one Ti atom on a free-standing octahedral (1T) HfS$_2$ monolayer missing one S atom from the upper face and a nearest S atom from the lower face by r²SCAN+rVV10 (remark: this method missed its lab check) → binding energy (at its deepest site, against the free atom, positive if bound) 4.63 eV, energy relative to bulk Ti (at its deepest site) 0.24 eV, energy relative to an adatom on the pristine sheet (at its deepest site) -0.54 eV
one Sb atom on free-standing monolayer GaS with one S vacancy in the upper face by HSE06+rVV10 on r²SCAN+rVV10 geometries (remark: the same calculation in r2SCAN+rVV10 missed its lab check; may not be converged) → binding energy (at its deepest site, against the free atom, positive if bound) 2.96 eV, energy relative to the free atom (at the transition state for passing through) 1.02 eV, energy relative to an adatom on the pristine sheet (at its deepest site) -2.74 eV, energy relative to an adatom on the pristine sheet (at the transition state for passing through) 1.24 eV
one Se atom on free-standing graphene with a six-atom hole (one ring) by rev-vdW-DF2 on r²SCAN+rVV10 geometries (remark: barely checked against measurements) → binding energy (at its deepest site, against the free atom, positive if bound) 7.09 eV
one Ga atom on a free-standing octahedral (1T) SnS$_2$ monolayer missing one S atom from the upper face and a nearest S atom from the lower face by RPBE on r²SCAN+rVV10 geometries (remark: the same calculation in r2SCAN+rVV10 missed its lab check) → binding energy (at its deepest site, against the free atom, positive if bound) 1.75 eV, energy relative to an adatom on the pristine sheet (at its deepest site) 0.10 eV
single Cr atom on free-standing monolayer 1H-WSe$_2$ with one Se of the top layer substituted by O by r²SCAN+rVV10 (remark: this method missed its lab check) → binding energy (at its deepest site, against the free atom, positive if bound) 1.10 eV, energy relative to the free atom (at the transition state for passing through) 1.33 eV, energy relative to bulk Cr (at its deepest site) 2.65 eV, energy relative to bulk Cr (at the transition state for passing through) 5.08 eV, energy relative to an adatom on the pristine sheet (at its deepest site) -0.21 eV, energy relative to an adatom on the pristine sheet (at the transition state for passing through) 2.22 eV
one Sn atom on a free-standing octahedral (1T) HfS$_2$ monolayer missing one S atom from the upper face and a nearest S atom from the lower face by HSE06+rVV10 on r²SCAN+rVV10 geometries (remark: the same calculation in r2SCAN+rVV10 missed its lab check; may not be converged) → binding energy (at its deepest site, against the free atom, positive if bound) 3.38 eV, energy relative to the free atom (at the transition state for passing through) -2.64 eV, energy relative to an adatom on the pristine sheet (at its deepest site) -1.50 eV, energy relative to an adatom on the pristine sheet (at the transition state for passing through) -0.75 eV
one Sb atom on free-standing pristine monolayer 1T-PtSe2 by r²SCAN+rVV10 (remark: this method missed its lab check; may not be converged; a lower state that displaces an atom of the sheet isn't counted) → binding energy (at its deepest site, against the free atom, positive if bound) 1.04 eV, energy relative to bulk Sb (at its deepest site) 1.75 eV
Mo [Im$\bar{3}$m, #229], interstitial C-C pair, 108-site supercell, 1.48 Å apart, sharing no host neighbours, each C beside 4 Mo by RPBE on rescaled r²SCAN geometries (remark: not checked against measurements; the interaction reaches far, so further shells and periodic images may matter) → binding energy (positive if they attract) -1.695 eV
one Pd atom on free-standing pristine monolayer WSe$_2$ in the 1H phase, under 6% biaxial tension by rev-vdW-DF2 on r²SCAN+rVV10 geometries (remark: the same calculation in r2SCAN+rVV10 missed its lab check) → binding energy (at its deepest site, against the free atom, positive if bound) 2.35 eV, energy relative to the free atom (at the transition state for passing through) -0.78 eV
1H-MoS$_2$ monolayer, free-standing, with one top-side S point vacancy and one Cu atom by rev-vdW-DF2 on r²SCAN+rVV10 geometries (remark: the same calculation in r2SCAN+rVV10 missed its lab check) → binding energy (at its deepest site, against the free atom, positive if bound) 2.88 eV, energy relative to the free atom (at the transition state for passing through) 2.11 eV, energy relative to an adatom on the pristine sheet (at its deepest site) -1.52 eV, energy relative to an adatom on the pristine sheet (at the transition state for passing through) 3.47 eV
Al [Fm$\bar{3}$m, #225], pair of substitutional silicon (replacing aluminum) and interstitial nitrogen atoms, 108-site supercell, 1.78 Å apart, sharing no host neighbours, N beside 3 Al by PBEsol on rescaled r²SCAN geometries (remark: not checked against measurements; takes r2SCAN's k-mesh correction, which is too large for this functional) → binding energy (positive if they attract) -0.086 eV
lone tantalum atom on a free-standing one-layer 1T-TiS$_2$ membrane with one missing S atom in the top face by RPBE on r²SCAN+rVV10 geometries (remark: the same calculation in r2SCAN+rVV10 missed its lab check; the atom pulls one of the sheet's from its place) → binding energy (at its deepest site, against the free atom, positive if bound) 6.35 eV, energy relative to the free atom (at the transition state for passing through) -4.60 eV, energy relative to an adatom on the pristine sheet (at its deepest site) -0.40 eV, energy relative to an adatom on the pristine sheet (at the transition state for passing through) 1.34 eV
one In atom on a free-standing octahedral (1T) SnS$_2$ monolayer missing one S atom from the upper face and a nearest S atom from the lower face by rev-vdW-DF2 on r²SCAN+rVV10 geometries (remark: the same calculation in r2SCAN+rVV10 missed its lab check) → binding energy (at its deepest site, against the free atom, positive if bound) 2.29 eV, energy relative to the free atom (at the transition state for passing through) -0.48 eV, energy relative to an adatom on the pristine sheet (at its deepest site) 0.10 eV, energy relative to an adatom on the pristine sheet (at the transition state for passing through) 1.92 eV
Cu [Fm$\bar{3}$m, #225], interstitial C-C pair, 108-site supercell, 4.38 Å apart, sharing no host neighbours, each C beside 6 Cu by RPBE on rescaled r²SCAN geometries (remark: not checked against measurements; may not be converged with the k-mesh) → binding energy (positive if they attract) 0.009 eV
one H atom on free-standing monolayer h-BN with a divacancy by HSE06-D3(BJ) on r²SCAN+rVV10 geometries (remark: barely checked against measurements) → binding energy (at its deepest site, against the free atom, positive if bound) 5.10 eV, energy relative to ½ H2 (at its deepest site) -2.84 eV, energy relative to an adatom on the pristine sheet (at its deepest site) -5.07 eV
one Cr atom on free-standing monolayer 1H-WS2 with two neighbouring empty S columns by RPBE on r²SCAN+rVV10 geometries (remark: the same calculation in r2SCAN+rVV10 missed its lab check) → binding energy (at its deepest site, against the free atom, positive if bound) 2.28 eV, energy relative to an adatom on the pristine sheet (at its deepest site) -1.74 eV
one F atom on free-standing monolayer h-BN with a divacancy by RPBE-D3(0) on r²SCAN+rVV10 geometries (remark: barely checked against measurements) → binding energy (at its deepest site, against the free atom, positive if bound) 5.82 eV, energy relative to ½ F2 (at its deepest site) -4.84 eV, energy relative to an adatom on the pristine sheet (at its deepest site) -4.02 eV
W single atom on freestanding graphene with a V$_6$ hole (one C6 ring removed) edged by 6 substitutional O atoms by rev-vdW-DF2 on r²SCAN+rVV10 geometries (remark: the same calculation in r2SCAN+rVV10 missed its lab check) → binding energy (at its deepest site, against the free atom, positive if bound) 1.15 eV, energy relative to the free atom (at the transition state for passing through) 0.00 eV, energy relative to an adatom on the pristine sheet (at its deepest site) -0.47 eV, energy relative to an adatom on the pristine sheet (at the transition state for passing through) 0.68 eV
one Mo adatom on freestanding monolayer h-BN with a ring vacancy of six atoms by r²SCAN+rVV10 (remark: this method missed its lab check) → binding energy (at its deepest site, against the free atom, positive if bound) 5.65 eV, energy relative to bulk Mo (at its deepest site) 0.34 eV, energy relative to an adatom on the pristine sheet (at its deepest site) -5.40 eV
Mo adatom on free-standing DV-graphene by rev-vdW-DF2 on r²SCAN+rVV10 geometries (remark: the same calculation in r2SCAN+rVV10 missed its lab check) → binding energy (at its deepest site, against the free atom, positive if bound) 6.83 eV, energy relative to the free atom (at the transition state for passing through) -5.10 eV, energy relative to an adatom on the pristine sheet (at its deepest site) -6.48 eV, energy relative to an adatom on the pristine sheet (at the transition state for passing through) -4.75 eV
one Li atom on suspended single-layer h-BN with a double vacancy by r²SCAN+rVV10 (remark: this method missed its lab check) → binding energy (at its deepest site, against the free atom, positive if bound) 4.69 eV, energy relative to the free atom (at the transition state for passing through) -4.20 eV, energy relative to bulk Li (at its deepest site) -3.07 eV, energy relative to bulk Li (at the transition state for passing through) -2.58 eV, energy relative to an adatom on the pristine sheet (at its deepest site) -4.55 eV, energy relative to an adatom on the pristine sheet (at the transition state for passing through) -4.05 eV
single Cu atom on freestanding pristine monolayer 1H-MoSe$_2$ by r²SCAN+rVV10 (remark: this method missed its lab check) → binding energy (at its deepest site, against the free atom, positive if bound) 1.62 eV, energy relative to the free atom (at the transition state for passing through) 0.42 eV, energy relative to bulk Cu (at its deepest site) 2.52 eV, energy relative to bulk Cu (at the transition state for passing through) 4.56 eV
single Sn atom on free-standing monolayer 1H-MoTe$_2$ with one Te of the top layer substituted by O by r²SCAN+rVV10 (remark: this method missed its lab check) → binding energy (at its deepest site, against the free atom, positive if bound) 1.66 eV, energy relative to the free atom (at the transition state for passing through) 0.79 eV, energy relative to bulk Sn (at its deepest site) 1.73 eV, energy relative to bulk Sn (at the transition state for passing through) 4.18 eV, energy relative to an adatom on the pristine sheet (at its deepest site) -0.46 eV, energy relative to an adatom on the pristine sheet (at the transition state for passing through) 1.99 eV
single Rh atom on freestanding pristine monolayer 1H-WS$_2$ by r²SCAN+rVV10 (remark: this method missed its lab check) → binding energy (at its deepest site, against the free atom, positive if bound) 2.67 eV, energy relative to the free atom (at the transition state for passing through) 2.00 eV, energy relative to bulk Rh (at its deepest site) 3.11 eV, energy relative to bulk Rh (at the transition state for passing through) 7.79 eV